{"formula": "Ba2PtInO6", "sg": "Fm-3m", "case": "neutral vacancy on the barium sublattice (VBa), 30-site supercell, all Δμ = 0 relative to the elemental phases", "xc": "MACE-MPA-0 (machine-learned potential)", "defect formation energy [eV]": 7.69}
{"formula": "(11-20)-oriented SrAu3 surface", "sg": "R-3m", "case": "t_film = 11.7 Å", "xc": "TM", "remark": "doubtful: it includes the strain energy of another functional's geometry", "γ_surf [J/m2]": 0.98}
{"formula": "Cu3Au-type PtNi3", "case": "iron substitutional on platinum (FePt), on 1 of 8 sublattice sites", "xc": "DFT-r2SCAN", "length of lattice vector a [Å]": 3.613, "mean distance between the dopant and its 12 nearest neighbours [Å]": 2.515, "per-atom volume change ΔV/V_0 [%]": -0.839}
{"formula": "K2Rh2Se3S", "sg": "Cm", "xc": "PET-OMat-S (machine-learned potential)", "ΔE_f [eV per atom]": -0.72}
{"formula": "Hf2NbCN2", "sg": "I4mm", "xc": "rMS-RPBEl", "average DOS within approximately ±0.2 eV of the Fermi level [states/eV per atom]": 0.292}
{"formula": "Sc3Co2Zn", "sg": "P4/mmm", "xc": "mBEEF", "average DOS within approximately ±0.2 eV of the Fermi level [states/eV per atom]": 0.500}
{"formula": "CrCo2", "sg": "Cmcm", "xc": "MEAM (force field)", "softest optical mode frequency at q = 0 (negative if unstable) [1/cm]": 93.59}
{"formula": "Mg4La4N4S3O", "sg": "Cm", "xc": "AM05", "remark": "doubtful: it includes the strain energy of another functional's geometry", "ΔE_f [eV per atom]": -1.41}
{"formula": "Tl2ReBr6", "sg": "C2/m", "case": "nanosheet, 1-layer-thick film", "xc": "r2SCAN+rVV10", "remark": "not the ground state", "CBM depth below vacuum [eV]": 4.61}
{"formula": "Hf4Co7Ge6", "sg": "Im-3m", "case": "vanadium substitutional on cobalt (6-fold site), on 1 of 14 sublattice sites", "xc": "DFT-HSE06", "average DOS within approximately ±0.4 eV of the Fermi level [states/eV per atom]": 0.300}
{"formula": "Mg12RhIn3", "sg": "P4/mmm", "xc": "DFT-r2SCAN", "average DOS within approximately ±0.4 eV of the Fermi level [states/eV per atom]": 0.378}
{"formula": "Sn2Ge3C", "sg": "Imm2", "xc": "DFT (LDA)", "bulk elastic modulus [GPa]": 75}
{"formula": "(11-20)-oriented CsPbTlCl6 surface", "sg": "P312", "case": "t_film = 14.4 Å", "xc": "DFT-r2SCAN", "calculated direct band gap [eV]": 2.372}
{"formula": "Ti2MnSe6", "sg": "C2/m", "case": "indium substitutional on titanium (InTi), on 1 of 6 sublattice sites", "xc": "r2SCAN+rVV10", "substitutional energy [eV]": 3.06}
{"formula": "ordered In0.2Al0.8P0.2As0.8", "sg": "Imm2", "xc": "DFT-HSE06", "calculated largest gap near E_F [eV]": 1.991, "calculated E_LUMO − E_HOMO [eV]": 1.991}
{"formula": "(10-10)-oriented Sc2CoAl3 surface", "sg": "P63/mmc", "case": "t_film = 13.6 Å", "xc": "DFT (LDA)", "average DOS within approximately ±0.2 eV of the Fermi level [states/eV per atom]": 0.731}
{"formula": "ordered Hf0.5Zr0.5SnS4", "sg": "P2/m", "xc": "rev-vdW-DF2", "atomic volume [Å³ per atom]": 22.8}
{"formula": "(1 0 0)-oriented ordered BaSe0.5Te0.5 surface", "sg": "Pmmn", "case": "t_film = 11.9 Å", "xc": "DFT-r2SCAN", "ionisation energy [eV]": 4.02}
{"formula": "AuCu6In2", "sg": "C2/m", "xc": "DFT-PBEsol", "bulk elastic modulus [GPa]": 134}
{"formula": "Ge2TeSe4S2", "sg": "Cm", "xc": "DFT-HSE06", "remark": "doubtful: it includes the strain energy of another functional's geometry", "Ge2TeSe6–Ge2TeS6 mixing energy (C2/m endmembers as reference) [meV per atom]": 12.10}
{"formula": "CaCuO2", "sg": "Cmmm", "case": "(110) surface, 18.9 Å film", "xc": "HISS", "electron work function [eV]": 6.63}
{"formula": "RaMn2O3", "sg": "C2/m", "case": "chromium substitutional on manganese (CrMn), on 1 of 12 sublattice sites", "xc": "DFT-PBEsol", "net μ_spin per cell [μB]": 1, "largest atomic spin magnetic moment [μB]": 3.865}
{"formula": "La8AgCu2", "sg": "C2/m", "xc": "PET-MAD-S 1.6 (machine-learned potential)", "remark": "without LO-TO splitting", "highest phonon wavenumber at q = 0 (without LO–TO splitting) [1/cm]": 139}
{"formula": "(10-10)-oriented LaZrPd2Sb2 surface", "sg": "P-3m1", "case": "t_film = 7.9 Å", "xc": "HSE12", "remark": "doubtful: it includes the strain energy of another functional's geometry", "γ_surf [J/m2]": 1.19}